First-principles data

According to DFT-HSE06, Gd7ScW12O48 in R3 has a formation energy of -2.7 eV per atom.
At the DFT-r2SCAN level, Ga3AlN4 in Pmn21 shows a formation energy of -0.9 eV per atom.